rVV10 gives GeSb2Te4 (R3m) (+3% uniaxial strain along [11-20], other dimensions held) a softest optical mode frequency at q = 0 (negative if unstable) of 28.74 1/cm.
DFT (PBEsol) gives BaRaZrSnO₆ (F4̄3m, #216) a formation enthalpy of -2.87 eV per atom.